Computed values

* monoclinic Bi3SbSeTe5 [No. 8]: DFT (LDA) formation energy -0.2 eV per atom
* TaWO4 [Cmmm]: DFT-PBEsol formation energy -2.3 eV per atom
* orthorhombic CoTh2N3 [No. 71]: DFT (r2SCAN) formation energy -1.4 eV per atom
* rhombohedral PbSi5N8 [No. 166]: SevenNet-l3i5+D3(BJ) (machine-learned potential) formation energy -0.5 eV per atom
* trigonal ordered In0.75Ga0.25Se [No. 156]: DFT (LDA) formation energy -0.5 eV per atom
* In2BAlN4 [I-4]: SevenNet-l3i5 (machine-learned potential) formation energy -0.4 eV per atom
* Ta3Al5 [P4/mmm]: MS2 (remark: doubtful: it includes the strain energy of another functional's geometry) formation energy -0.2 eV per atom
* trigonal CdZn2Sn3S3Se3 [No. 157]: DFT (r2SCAN) formation energy -0.5 eV per atom
* MoWSe6 [P4mm]: DFT-PBEsol (remark: doubtful: it includes the strain energy of another functional's geometry) formation energy 0.2 eV per atom
* fluorite hafnium dioxide: PW91 (remark: doubtful: it includes the strain energy of another functional's geometry) formation energy -3.5 eV per atom [expt.: HfO2 (phase not stated): formation enthalpy = -1140 kJ/mol (298 K)]
* rhombohedral Mn4WVHf2 [No. 166]: DFT-PBEsol formation energy -0.2 eV per atom
* MnRu2Co [Imm2]: DFT (r2SCAN) (remark: doubtful: it includes the strain energy of another functional's geometry) formation energy 0.1 eV per atom
* trigonal AlIn5N6 [No. 156]: PET-OMAD-S+D3(BJ) (machine-learned potential) formation energy -0.3 eV per atom
* monoclinic MoZrTi2C4 [No. 12]: MACE-MPA-0 (machine-learned potential) formation energy -0.7 eV per atom
* rhombohedral Al9Co8Ti13 [No. 160]: DFT-PBE formation energy -0.5 eV per atom
* hexagonal TaMo2WSe8 [No. 187]: DFT (LDA) (remark: doubtful: it includes the strain energy of another functional's geometry) formation energy -0.7 eV per atom